DFT results

| Crystal | Space group | Functional | E_f [eV/atom] |
|---|---|---|---|
| PbZrO4 | I41/a | r2SCAN+rVV10 | -2.4 |
| monoclinic Nb2BaRb2O7 | C2/m | DFT (r2SCAN) | -2.9 |
| rhombohedral Mn4ZnS8 | R-3m | DFT (r2SCAN) | -0.8 |
| orthorhombic Al5Co6Mn | Cmmm | DFT (r2SCAN) | -0.5 |